Calculated properties

surface reaction CH₃C(O)₂CC(C)O_ads → CH₃C(O)O_ads + CC(C)O_ads over Mo(110) / r²SCAN+rVV10//rev-vdW-DF2 (remark: the same calculation in rev-vdW-DF2 missed its lab check) / activation barrier from the adsorbed reactant: 0.57 eV
the reaction NiCl2* → NiCl* + Cl* on Al/Ni-terminated NiAl(110) / r²SCAN+rVV10//rev-vdW-DF2 (remark: the same calculation in rev-vdW-DF2 missed its lab check) / activation barrier from the adsorbed reactant: 0.20 eV / energy of the transition state relative to the gas-phase reactant: -2.56 eV
SiICH₃(a) → SiCH₃(a) + I(a) on the Si-terminated (101̄2) face of NbSi₂ / r²SCAN+rVV10//rev-vdW-DF2 (remark: the same calculation in rev-vdW-DF2 missed its lab check) / activation barrier from the adsorbed reactant: 0.04 eV
the reaction Al(N(CH3)2)Br2* → AlBr2* + N(CH3)2* on Al-terminated Al3Ta(110) / optB88-vdW//rev-vdW-DF2 (remark: the same calculation in rev-vdW-DF2 missed its lab check) / activation barrier from the adsorbed reactant: 1.11 eV / energy of the transition state relative to the gas-phase reactant: -1.72 eV
hydrogen transfer from adsorbed CH₃C(CH)N to the Si-terminated (101̄1) surface of hexagonal MoSi₂ to form adsorbed CH₂C(CH)N / r²SCAN+rVV10//rev-vdW-DF2 (remark: the same calculation in rev-vdW-DF2 missed its lab check) / activation barrier from the adsorbed reactant: 1.09 eV
decomposition of surface-bound H₂O to OH* and H* on Ru/Si-terminated CsCl-type RuSi (110) / rev-vdW-DF2 (remark: this method missed its lab check) / activation barrier from the adsorbed reactant: 0.83 eV / energy of the transition state relative to the gas-phase reactant: 0.39 eV
dissociation of adsorbed CH₃CH₂O into adsorbed CH₃CHO and H on Ir(111) / optB88-vdW//rev-vdW-DF2 (remark: the same calculation in rev-vdW-DF2 missed its lab check) / activation barrier from the adsorbed reactant: 0.23 eV
the reaction Sc(CH3C(O)CHC(CH2)O)* → Sc* + CH3C(O)CHC(CH2)O* on Al/Sc-terminated Al3Sc(111) / optB88-vdW//rev-vdW-DF2 (remark: the same calculation in rev-vdW-DF2 missed its lab check; the saddle has no imaginary mode on a rigid slab; DFT didn't follow the whole path) / activation barrier from the adsorbed reactant: 1.89 eV
reaction Rh(C2H4)2(acac)* → Rh(C2H4)(acac)* + C2H4* on Rh(211), acac: acetylacetonate / r²SCAN+rVV10//rev-vdW-DF2 (remark: the same calculation in rev-vdW-DF2 missed its lab check; DFT didn't follow the whole path; the slab's lower magnetic state isn't used) / activation barrier from the adsorbed reactant: 0.37 eV / energy of the transition state relative to the gas-phase reactant: -3.01 eV
elementary step CH₃N(CH₂)CHCHN(CH₂)CH₃* → CH₃N(CH₂)CHCN(CH₂)CH₃* + H* on the Ni-terminated (100) surface of δ-Ni₂Si (axes b < a < c) / r²SCAN+rVV10//rev-vdW-DF2 (remark: the same calculation in rev-vdW-DF2 missed its lab check) / activation barrier from the adsorbed reactant: 1.38 eV
CH₃C(CH₂)CH₃(ads) → CH₃C(CH)CH₃(ads) + H(ads) on CoAl(110) with mixed Al/Co termination / rev-vdW-DF2 (remark: this method missed its lab check) / activation barrier from the adsorbed reactant: 0.34 eV / energy of the transition state relative to the gas-phase reactant: -0.88 eV
reaction Hf(N(CH3)2)2N* → Hf(N(CH3)2)2* + N* on Hf/N-terminated HfN(100) / RPBE//rev-vdW-DF2 (remark: the program warned about an electronic state) / activation barrier from the adsorbed reactant: 3.15 eV
the reaction cyclo[CH2CH2CH2CHCH]* → cyclo[CH2CH2CHCHCH]* + H* on Si-terminated NiSi2(111) / RPBE//rev-vdW-DF2 / activation barrier from the adsorbed reactant: 1.06 eV / energy of the transition state relative to the gas-phase reactant: 0.78 eV
AlH(CH₃)F(ads) → AlH(CH₃)(ads) + F(ads) on IrAl(110) with mixed Al/Ir termination / rev-vdW-DF2 (remark: this method missed its lab check; a bond is so stretched that an adsorbate may be little more than its pieces; the saddle has no imaginary mode on a rigid slab) / activation barrier from the adsorbed reactant: 1.08 eV
reaction Ru(PhEt)(chd)* → Ru(chd)* + PhEt* on Ru(0001) precovered with 10.1 H per nm², 1.59 nm² cell, PhEt: ethylbenzene, chd: 1,3-cyclohexadiene / r²SCAN+rVV10//rev-vdW-DF2 (remark: the same calculation in rev-vdW-DF2 missed its lab check on clean surfaces' barriers; the search may have missed a lower arrangement of the layer; the path may rise further; only an estimate, as no saddle converged) / activation barrier from the adsorbed reactant: 1.47 eV
reaction Ir(acac)3* → Ir(acac)2* + acac* on Si-terminated IrSi(011) (axes b < a < c), acac: acetylacetonate / optB88-vdW//rev-vdW-DF2 (remark: the same calculation in rev-vdW-DF2 missed its lab check; DFT didn't follow the whole path) / activation barrier from the adsorbed reactant: 1.26 eV / energy of the transition state relative to the gas-phase reactant: -0.85 eV
CH₃C(a) → CH₃(a) + C(a), TaSi₂(101̄2), Si termination / r²SCAN+rVV10//rev-vdW-DF2 (remark: the same calculation in rev-vdW-DF2 missed its lab check; the surface itself rearranges) / activation barrier from the adsorbed reactant: 2.15 eV
reaction Pt(CH2)(CH3)2(Cp)* → Pt(CH3)2(Cp)* + CH2* on Si-terminated PtSi(011) (axes b < a < c) / optB88-vdW//rev-vdW-DF2 (remark: the same calculation in rev-vdW-DF2 missed its lab check) / activation barrier from the adsorbed reactant: 1.14 eV
dissociation of adsorbed CH₃CHCHC into adsorbed CH₃CCHC and H on Ni(111) / rev-vdW-DF2 (remark: this method missed its lab check) / activation barrier from the adsorbed reactant: 0.56 eV
the reaction BH2OC(CH3)(CHC(CH3)(O))* → BHOC(CH3)(CHC(CH3)(O))* + H* on Co(0001) / optB88-vdW//rev-vdW-DF2 (remark: the same calculation in rev-vdW-DF2 missed its lab check) / activation barrier from the adsorbed reactant: 0.21 eV / energy of the transition state relative to the gas-phase reactant: -1.26 eV
dissociation of adsorbed CHOH into adsorbed HCO and H on W(110) / r²SCAN+rVV10//rev-vdW-DF2 (remark: the same calculation in rev-vdW-DF2 missed its lab check) / activation barrier from the adsorbed reactant: 0.69 eV
reaction AlCpI* → AlI* + (Cp)* on Al-terminated θ-CuAl2(001) / r²SCAN+rVV10//rev-vdW-DF2 (remark: the same calculation in rev-vdW-DF2 missed its lab check) / activation barrier from the adsorbed reactant: 0.19 eV
the reaction Mo(NH3)F2* → Mo(NH2)F2* + H* on Mo/N-terminated β-Mo2N(001) / RPBE//rev-vdW-DF2 / activation barrier from the adsorbed reactant: 1.13 eV
the reaction Co(iPr-dad)* → Co* + iPr-dad* on Si-terminated CoSi2(111), iPr-dad: 1,4-diisopropyl-1,4-diazabutadiene / optB88-vdW//rev-vdW-DF2 (remark: the same calculation in rev-vdW-DF2 missed its lab check; the saddle has no imaginary mode on a rigid slab; the surface itself rearranges; a much lower path may exist; DFT didn't follow the whole path) / activation barrier from the adsorbed reactant: 1.29 eV